potassium aluminum fluoride KAlF4 [P4/mbm, tetragonal] by PBE+D3 -> calculated widest gap near the Fermi level 7.158 eV, calculated gap between filled and empty levels 7.158 eV
niobium manganese germanide NbMnGe4, slab model of the (100) surface, approximately 8 Å in thickness, {001}-oriented with respect to the parent tetragonal axes by WC -> work function 4.53 eV
BaClBr [P4/nmm], (100) surface, 7.4 Å film by PBE0@PBE -> calculated band gap 6.67 eV
strontium gallium nitride Sr6GaN5 [P63/mcm, hexagonal], neutral Cu interstitial, 24 atoms/cell by HSE06 (remark: doubtful: the moment doesn't fit the electron count, so bands are partly filled on this k-mesh) -> calculated widest gap near the Fermi level 1.209 eV, calculated gap between filled and empty levels 0.000 eV, net spin moment of the cell 0.500 μB, largest spin moment on one atom 0.154 μB
Sc2Zn2InGaO8 [Cm, monoclinic] by PBEsol -> mean electron mass 0.26 electron masses
NaCl-type InP, neutral In-on-P antisite defect, 32 atoms/cell by LDA -> density of states within about 0.4 eV of the Fermi level 0.395 states/eV per atom
gallium aluminum nitride Ga2AlN3 [P63mc, hexagonal], neutral H interstitial, 48 atoms per supercell, pure elements as reference by PBEsol -> defect formation energy 2.96 eV
sodium hydride NaH [Fm-3m, cubic] by GW (G0W0 from PBE) -> calculated band gap 6.12 eV
zircon-type HfSiO4(110), slab thickness = 11.6 Å by LDA -> ionization potential 8.14 eV
scandium indium nitride Sc3In2N5 [C2/m, monoclinic], (100) face, slab thickness = 4.6 Å by PBEsol -> surface energy 2.41 J/m²
ZnGeN2 [R3m, rhombohedral] by HSE06 -> calculated widest gap near the Fermi level 0.335 eV, calculated gap between filled and empty levels 0.335 eV [measured: ZnGeN2 (Pna21): band gap 3.3 eV (approximate value)]
niobium tungsten sulfide NbWS4 [R3m, rhombohedral], Ta substituting for Nb, sublattice concentration 1/4 by PET-OMat-S (machine-learned potential) (remark: doubtful: it includes the strain energy of another functional's geometry) -> substitution energy -0.13 eV
Ni-Zn-Al compound NiZnAl4 [I422, tetragonal], Cu substituting for Ni, sublattice concentration 1/4 by r²SCAN (remark: doubtful: it includes the strain energy of another functional's geometry) -> substitution energy 0.96 eV
ZrGeSi4N8 [Pm, monoclinic] by PBE -> volume 12.0 Å³ per atom
magnesium zinc tungsten oxide MgZnW2O8 [P2, monoclinic], Mo substituting for W (site 2 of 2), sublattice concentration 1/4 by PBEsol (remark: doubtful) -> substitution energy 0.72 eV
yttrium scandium aluminum nitride YSc2Al3N6 [C2/m, monoclinic], neutral Y-on-Sc antisite defect, 36 atoms per supercell, pure elements as reference by r²SCAN (remark: doubtful: it includes the strain energy of another functional's geometry) -> defect formation energy 1.20 eV
Sn2GeSi [R3m] by PBE -> density of states within about 0.4 eV of the Fermi level 0.205 states/eV per atom
Au4Br3Cl [Imm2] by PBE -> hole mass (harmonic mean over directions) 0.698 m_e, energy of mixing from AuCl and AuBr in the I41/amd structure 0.456 meV/atom
TiVGe2Si2 [F222, orthorhombic] by r²SCAN+rVV10+SOC -> density of states within about 0.4 eV of the Fermi level 0.354 states/eV per atom
SnSi3Ge4 [P3m1, trigonal] by LDA -> density of states within about 0.4 eV of the Fermi level 0.081 states/eV per atom
In3GaSe3S [Pm, monoclinic], isolated sheet, 1 ML by HSE06@PBE -> electron affinity 4.08 eV
SbPO4 [P21/m, monoclinic], isolated sheet, 1 ML by PBE+D3(BJ) -> cleavage energy 0.55 J/m²
rhombohedral BiFeO3 [R3c], Sn substituting for Bi, 1 in 6 by PBEsol (remark: doubtful) -> net spin moment of the cell 0.060 μB, largest spin moment on one atom 3.623 μB
Al2InB3Sb6 [Cm, monoclinic] by r²SCAN -> mean distance from Sb to its 3 nearest neighbours 2.462 Å
FeTeS(100) [Pmn21, orthorhombic], slab thickness = 3.6 Å by PBEsol (remark: doubtful) -> calculated band gap 0.00 eV
Cs2PdHgI3Cl3 [Fmm2, orthorhombic] by SevenNet-0 (machine-learned potential) -> volume 39.4 Å³ per atom
TiAl [Amm2] by rSCAN -> density of states within about 0.4 eV of the Fermi level 0.835 states/eV per atom
InGaPAs(11-20) [R3m, rhombohedral], slab thickness = 6.2 Å by r²SCAN -> calculated smallest direct gap 0.874 eV
CaBe2Ge2 [P4/nmm], (100) surface, 6.0 Å film by r²SCAN+D3(BJ) -> calculated band gap 0.00 eV
tantalum niobium nitride Ta2NbN3 [P-62c, hexagonal] by PBEsol -> volume 11.2 Å³ per atom
Fe-Co-Ni compound Fe3Co10Ni [P3m1, trigonal], Cr substituting for Fe (site 2 of 3), dopant: Cr, 11.1% by PBEsol (remark: doubtful) -> lattice constant a 2.457 Å, lattice constant c 28.06 Å, mean distance from the doped site to its 12 nearest neighbours 2.448 Å, change in volume per atom -0.286 %
tetragonal LaVO4 [I41/amd], (110) surface, 10.5 Å film by r²SCAN -> ionization potential 7.42 eV